Task: estimate the hybrid DFT (HSE06) result for N on O's site next to a vacancy of O in wurtzite ZnO in P63mc (remark: shallow levels aren't counted).
Answer: highest stable charge 2 e and lowest stable charge -1 e

Q: What does DD-RSH-CAM give for La incorporated on the Ti sublattice in anatase (TiO2)?
A: The zero phonon line (electron capture at charge 0) is 2.65 eV, the relaxation energy (electron capture at charge 0) is 1.72 eV, the mean phonon energy (electron capture at charge 0) is 53 meV, the lower bound on the Huang Rhys factor (electron capture at charge 0) is 32.1, the classical barrier to nonradiative capture (electron capture at charge 0) is 0.13 eV and the emission peak if radiative (electron capture at charge 0) is 0.94 eV.

Task: estimate the r2SCAN+rVV10 result for a (001)-oriented surface of NaOH in P21/m (terminated by H over O).
Answer: surface energy 0.19 J/m2

Task: estimate the DFT (r2SCAN) result for the Co_Ni + Ni_Co antisite pair in CoNiSi in Pnma (charge: 0).
Answer: energy to exchange two nearby atoms -0.01 eV

Task: estimate the r2SCAN with HSE06 band edges result for a Pr vacancy in PrInO3 perovskite (under the most favorable growth conditions for the defect) (remark: further charges may be stable).
Answer: formation energy with Fermi level at valence band top (charge +3) 3.70 eV, formation energy with Fermi level at valence band top (charge +1) 3.74 eV, formation energy with Fermi level at valence band top (charge -1) 6.22 eV, formation energy with Fermi level at valence band top (charge -2) 7.31 eV and formation energy with Fermi level at valence band top (charge -3) 8.92 eV

Q: What does hybrid DFT (HSE06) give for a (11-20)-oriented surface of CsIO3 in R3m (terminated by O over CsIO, from the bulk band edges)?
A: The ionization potential is 6.93 eV.

Q: What does DFT (r2SCAN) give for a (001)-oriented surface of Na2YMoO4(PO4) in Ibca (terminated by 2 O over Mo, from the bulk band edges)?
A: The ionization potential is 7.89 eV.

Task: estimate the DFT (r2SCAN) result for a (010)-oriented surface of BiRhO3 in Pnma (terminated by a half layer of BiO over O, from the bulk band edges).
Answer: ionization potential 4.45 eV

Q: What does r2SCAN+rVV10 give for a (100)-oriented surface of ordered CdSnAs1.5P0.5 in C2 (terminated by a half layer of As over CdSn)?
A: The surface energy is 0.75 J/m2.

Q: What does r2SCAN+rVV10 with HSE06 band edges give for In on Cd's site in Cu2CdSnTe4 in I-42m (in the growth that favours it most)?
A: The formation energy with Fermi level in mid gap is 0.31 eV.

Q: What does HSE06 on a learned potential's paths give for migration of the Mg vacancy in MgB4 in Pnma (path: the easiest)?
A: The migration barrier is 0.55 eV.

Task: estimate the r2SCAN+rVV10 result for GdBiCuO4 in I4mm.
Answer: exfoliation energy 81.3 meV/Å², exfoliation energy 175 meV/atom, exfoliation energy without relaxing the layer 135.3 meV/Å², layer states at Fermi level 0.11 per eV per atom and layer band overlap 0.37 eV

Task: estimate the r2SCAN with HSE06 band edges result for interstitial H in Zn4SeS3 in P-43m (in the growth that favours it most).
Answer: formation energy with Fermi level at valence band top (charge +1) 0.41 eV and formation energy with Fermi level at valence band top (charge -1) 4.19 eV

Task: estimate the r2SCAN+rVV10 result for a (211)-oriented surface of Pa3Sb4 in I-43d (terminated by Sb over Sb and Pa and, on the other side, terminated by Sb over Pa).
Answer: mean surface energy 1.17 J/m² and mean tensile surface stress averaged over directions 1.0 N/m

Task: estimate the DFT (r2SCAN) result for Zr on Hf's site next to interstitial Cu in monoclinic HfO2 in P21/c.
Answer: metastable transition level above valence band (+1/0) 4.04 eV and metastable transition level above valence band (0/-1) 3.82 eV

Task: estimate the hybrid DFT (HSE06) result for a (0001)-oriented surface of dolomite-type MnSn(BO3)2 (terminated by a half layer of Mn over BO3, from the bulk band edges).
Answer: electron affinity 1.46 eV